{"formula": "Rb6I2BrCl2", "sg": "No. 12", "xc": "r2SCAN+rVV10", "interstitial electron count per f.u.": 0.48}
{"formula": "Sc4C2P", "sg": "No. 63", "xc": "DFT (r2SCAN)", "⟨V_Bader⟩(Sc) [Å³]": 11.0, "⟨V_Bader⟩(C) [Å³]": 18.6, "⟨V_Bader⟩(P) [Å³]": 28.0}
{"formula": "K4Cu3(HAsO4)2(AsO4)2", "sg": "No. 14", "xc": "r2SCAN+U", "main component Vzz of the EFG tensor at H [×10²¹ V/m²]": 1.66, "H quadrupolar asymmetry parameter ηQ": 0.17, "absolute value of the nuclear quadrupole coupling constant of hydrogen [MHz]": 0.115, "highest zero-field quadrupole resonance frequency of the H nuclei [MHz]": 0.091}
{"formula": "Ca3LaPt8", "sg": "No. 156", "xc": "DFT (r2SCAN)", "product of resistivity and electron mean free path along the least favourable axis [×10⁻¹⁶ Ω m²]": 35.4}
{"formula": "Ca2AsH", "sg": "No. 129", "xc": "DFT (r2SCAN)", "avg. Bader charge (Ca) [e]": 1.41, "avg. Bader charge (As) [e]": -2.04, "avg. Bader charge (H) [e]": -0.77}
{"formula": "NiHfON", "sg": "No. 11", "xc": "hybrid DFT (HSE06)", "largest magnitude of the magnetisation integrated over one Ni-centred atomic sphere [μB]": 0.74}
{"formula": "Tl2MgMnF6", "sg": "Fm-3m", "xc": "hybrid DFT (HSE06)", "largest magnitude of the magnetisation integrated over one Mn-centred atomic sphere [μB]": 4.31}
{"formula": "Au3GeSb2", "sg": "No. 139", "xc": "DFT (r2SCAN)", "⟨V_Bader⟩(Au) [Å³]": 23.8, "⟨V_Bader⟩(Ge) [Å³]": 18.0, "⟨V_Bader⟩(Sb) [Å³]": 21.9}
{"formula": "CmSbSe", "sg": "P4/nmm", "xc": "r2SCAN+rVV10", "main component Vzz of the EFG tensor at Sb [×10²¹ V/m²]": -41.6, "Sb quadrupolar asymmetry parameter ηQ": 0.00, "absolute value of the nuclear quadrupole coupling constant of antimony [MHz]": 546, "highest zero-field quadrupole resonance frequency of the Sb nuclei [MHz]": 164, "main component Vzz of the EFG tensor at Se [×10²¹ V/m²]": -5.59, "Se quadrupolar asymmetry parameter ηQ": 0.02}
{"formula": "Rb3Ga2F9", "sg": "No. 194", "xc": "hybrid DFT (HSE06)", "calculated Eg (direct) [eV]": 8.32, "calculated band gap in the presence of spin-orbit coupling [eV]": 8.31}
{"formula": "ordered CrSeBr0.5Cl0.5", "sg": "No. 25", "xc": "hybrid DFT (HSE06)", "calculated band-gap energy [eV]": 1.07}
{"formula": "V6FeIr", "sg": "No. 200", "xc": "DFT (r2SCAN)", "E_form [eV/atom]": -0.32}
{"formula": "Rb2AsOF5", "sg": "No. 107", "xc": "r2SCAN shifted to the HSE06 gap", "long-wavelength refractive index": 1.46, "high-frequency relative permittivity": 2.12, "refractive index at 589 nm": 1.47, "long-wavelength birefringence": 0.025, "birefringence (λ = 589 nm)": 0.026, "Abbe coefficient": 80}
{"formula": "lead oxalate", "sg": "No. 2", "xc": "r2SCAN+rVV10", "C44 [GPa]": 24.4, "C55 [GPa]": 21.5, "C66 [GPa]": 29.8, "C14 [GPa]": -8.5, "C15 [GPa]": 2.8, "C16 [GPa]": -7.5}
{"formula": "PbLu2Se4", "sg": "No. 62", "xc": "r2SCAN+rVV10", "CBM effective mass [m_e]": 0.80}
{"formula": "Sc6AgZn3", "sg": "No. 11", "xc": "DFT (r2SCAN)", "product of resistivity and electron mean free path along the least favourable axis [×10⁻¹⁶ Ω m²]": 39.7}